Simulation summary

| Formula | Symmetry | System | Functional | Result |
|---|---|---|---|---|
| SnGeSe2 | Pmc21 | freestanding sheet, 2L | DFT-LDA | calculated E_g (direct) 0.931 eV |
| Pt2Ge | I4/mmm | - | r2SCAN+D3(BJ)-ATM | mean atomic volume 16.5 Å³/atom |
| PbCdSSe | R3m | neutral S self-interstitial (S_i), 28-atom host supercell, chemical potentials taken from the elemental phases | r2SCAN+rVV10 | defect formation energy 1.05 eV |
| 2H-WTe2 | P63/mmc | sheet, 2 layers | rev-vdW-DF2 | energy of cleavage 0.38 J m-2 |
| NbW2Si6 | C222 | neutral Si on the W site (Si_W), 36-atom simulation cell | DFT (PBEsol) | mean radial displacement of the defect's first coordination shell (positive outward) 0.007 Å; maximum host-atom displacement Δr_max 0.213 Å |
| WTa2 | Fmmm | - | EAM (force field) | mean atomic volume 17.2 Å³/atom |
| Ge3Si3N8 | C2 | Ga at the Si position (Ga_Si) (site 2 of 2), on 1 of 6 sublattice sites | DFT-LDA | cell length a 9.356 Å; b-axis lattice constant 6.694 Å; unit cell dimension c 6.556 Å; mean dopant–neighbour distance over the 4 closest atoms 1.905 Å; change in average atomic volume 1.982 % |
| CoNi3B2 | Fmm2 | - | DFT (PBEsol) | mean atomic volume 8.4 Å³/atom |